Simulation summary

aqueous scission of the Si-Si bond in SiF2-Si by F⁻ together with NH4⁺ on the edge of a 10-atom silicon cage terminated with H, a cluster model of Si (100), explicit solvation by 3 extra waters, 1 molar etchant in preassociated form, associative channel; ωB97M-V/SMD//B3LYP-D4 (remark: this method missed its lab check; the change with temperature is unreliable); effective activation Gibbs energy at 80 °C (maximum rise above the lowest preceding minimum, reactants included): 48.4 kJ/mol; log10 of the Eyring rate constant per bond (s⁻¹) at 80 °C and 1 M preassociated etchant: 5.7
Si-Si bond cleavage in SiH2(SiH3)-SiH3 (a cluster model of silicon) by HF in aqueous solution, extra explicit H2O: 4, etchant: 1 mol/L, pathway: direct, no adduct; ωB97M-V/SMD//B3LYP-D4 (remark: this method missed its lab check; the change with temperature is unreliable); effective activation Gibbs energy at 80 °C (maximum rise above the lowest preceding minimum, reactants included): 116.3 kJ/mol; log10 of the pseudo-first-order Eyring rate constant per bond in s⁻¹ at 80 °C and 1 mol/L etchant: -4.3
the aqueous cleavage of the Ge-Ge bond of Ge(OH)3-GeH3 (a cluster model of germanium) by HF with H3O⁺, 3 further explicit waters, etchant at 1 mol/L, its parts already together, associative path; ωB97M-V/SMD//B3LYP-D4 (remark: this method missed its lab check; the change with temperature is unreliable; ωB97M-V's barriers for Ge and SiGe are far above those from measured etch rates); effective activation Gibbs energy at 80 °C (maximum rise above the lowest preceding minimum, reactants included): 187.3 kJ/mol; log10 of the Eyring rate constant per bond (s⁻¹) at 80 °C and 1 M preassociated etchant: -14.8
OH⁻ attack on a SiH2(GeH3)-GeH3 cluster representing SiGe with Si–Ge bond rupture in aqueous medium, explicit solvation by 4 further H2O, 1 mol dm⁻³ etchant, by an associative mechanism; ωB97M-V/SMD//B3LYP-D4 (remark: this method missed its lab check; the change with temperature is unreliable; ωB97M-V's barriers for Ge and SiGe are far above those from measured etch rates); effective activation Gibbs energy at 80 °C (maximum rise above the lowest preceding minimum, reactants included): 61.5 kJ/mol; log10 of the pseudo-first-order Eyring rate constant per bond in s⁻¹ at 80 °C and 1 mol/L etchant: 3.8
aqueous Zr–O cleavage reaction between NH2OH (reacting at its O site) and Zr(OH)3-OZr(OH)3 (a molecular model of ZrO2), 3 added explicit waters, c(etchant) = 1 mol/L, via initial addition of the new group to the metal; ωB97M-V/SMD//B3LYP-D4 (remark: this method missed its lab check; the change with temperature is unreliable; the metal has fewer neighbors than in many solids, so may react far more easily than its film; the metal may hold too few waters; ωB97M-V's barriers on metals are below measured ones; forms with a further bridge, which can be much lower, were left out); effective activation Gibbs energy at 80 °C (maximum rise above the lowest preceding minimum, reactants included): 54.6 kJ/mol; log10 of the pseudo-first-order Eyring rate constant per bond in s⁻¹ at 80 °C and 1 mol/L etchant: 4.8
aqueous cleavage of the Si-N bond of Si(OSiH3)(NH2)2-NHSiH3 (a cluster model of silicon oxynitride) by HO2⁻ (keeping its O-O bond), explicit solvation by 3 further H2O, 1 mol dm⁻³ etchant, by an associative mechanism; ωB97M-V/SMD//B3LYP-D4 (remark: this method missed its lab check; the change with temperature is unreliable; ωB97M-V's Si-N barriers are far below those from measured etch rates); effective activation Gibbs energy at 80 °C (maximum rise above the lowest preceding minimum, reactants included): 57.2 kJ/mol; log10 of the pseudo-first-order Eyring rate constant per bond in s⁻¹ at 80 °C and 1 mol/L etchant: 4.4
aqueous HF cleavage of the Si-O bond of Si(CH3)2-O in the ring cluster Si(CH3)2O(SiH2O)3 (model of a low-k organosilicate dielectric), explicit solvation by 3 further H2O, 1 mol dm⁻³ etchant, by an associative mechanism; ωB97M-V/SMD//B3LYP-D4 (remark: this method missed its lab check; the change with temperature is unreliable); effective activation Gibbs energy at 80 °C (maximum rise above the lowest preceding minimum, reactants included): 106.3 kJ/mol; log10 of the pseudo-first-order Eyring rate constant per bond in s⁻¹ at 80 °C and 1 mol/L etchant: -2.9
OH⁻ attack on a ScCl2(H2O)-NHSc(OH)2(H2O) cluster representing ScN with Sc–N bond rupture in aqueous medium, reactants plus 3 explicit H2O, etchant conc. 1 M, hydrolysis route; ωB97M-V/SMD//B3LYP-D4 (remark: this method missed its lab check; the change with temperature is unreliable; the metal has fewer neighbors than in many solids, so may react far more easily than its film; the metal may hold too few waters; ωB97M-V's barriers on metals are below measured ones; forms with a further bridge, which can be much lower, were left out); effective activation Gibbs energy at 80 °C (maximum rise above the lowest preceding minimum, reactants included): 53.8 kJ/mol; log10 of the pseudo-first-order Eyring rate constant per bond in s⁻¹ at 80 °C and 1 mol/L etchant: 4.9
OH⁻ attack on a GaCl2(H2O)-OGa(OH)2(H2O) cluster representing Ga2O3 with Ga–O bond rupture in aqueous medium, reactants plus 3 explicit H2O, etchant conc. 1 M, hydrolysis route; ωB97M-V/SMD//B3LYP-D4 (remark: this method missed its lab check; the change with temperature is unreliable; the metal has fewer neighbors than in many solids, so may react far more easily than its film; the metal may hold too few waters; ωB97M-V's barriers on metals are below measured ones; forms with a further bridge, which can be much lower, were left out); effective activation Gibbs energy at 80 °C (maximum rise above the lowest preceding minimum, reactants included): 28.5 kJ/mol; log10 of the pseudo-first-order Eyring rate constant per bond in s⁻¹ at 80 °C and 1 mol/L etchant: 8.7
the aqueous cleavage of the Si-N bond of SiF2-NH in the ring SiF2NH(SiH2NH)3 (a cluster model of silicon nitride) by water (helped by H3PO4), 3 further explicit waters, etchant at 1 mol/L, associative path; ωB97M-V/SMD//B3LYP-D4 (remark: this method missed its lab check; the change with temperature is unreliable; ωB97M-V's Si-N barriers are far below those from measured etch rates); effective activation Gibbs energy at 80 °C (maximum rise above the lowest preceding minimum, reactants included): 80.4 kJ/mol; log10 of the pseudo-first-order Eyring rate constant per bond in s⁻¹ at 80 °C and 1 mol/L etchant: 1.0; effective activation Gibbs energy at 160 °C (maximum rise above the lowest preceding minimum, reactants included): 80.8 kJ/mol; log10 of the pseudo-first-order Eyring rate constant per bond in s⁻¹ at 160 °C and 1 mol/L etchant: 3.2
aqueous Hf(OH)F2-OHf(OH)3 + H3PO4 reaction (Hf–O cleavage, HfO2 cluster model), 3 added explicit waters, c(etchant) = 1 mol/L, via initial addition of the new group to the metal; ωB97M-V/SMD//B3LYP-D4 (remark: this method missed its lab check; the change with temperature is unreliable; the metal has fewer neighbors than in many solids, so may react far more easily than its film; the metal may hold too few waters; ωB97M-V's barriers on metals are below measured ones; forms with a further bridge, which can be much lower, were left out); ΔG‡ at 80 °C (maximum rise in G from the reactants or any prior on- or off-path minimum): 59.7 kJ/mol; log10 of the pseudo-first-order Eyring rate constant per bond in s⁻¹ at 80 °C and 1 mol/L etchant: 4.0; ΔG‡ at 160 °C (maximum rise in G from the reactants or any prior on- or off-path minimum): 64.6 kJ/mol; log10 of the pseudo-first-order Eyring rate constant per bond in s⁻¹ at 160 °C and 1 mol/L etchant: 5.2
the aqueous oxidation of the Si-C bond of Si(OH)F2-CH3 (a cluster model of a low-k organosilicate) by H2O2 with F⁻, 3 further explicit waters, etchant at 1 mol/L, its parts already together, multistep oxidation; ωB97M-V/SMD//B3LYP-D4 (remark: this method missed its lab check; the change with temperature is unreliable; probably too high, as this functional overestimates saddles with a long O-O bond); effective activation Gibbs energy at 80 °C (maximum rise above the lowest preceding minimum, reactants included): 139.8 kJ/mol; log10 of the Eyring rate constant per bond (s⁻¹) at 80 °C and 1 M preassociated etchant: -7.8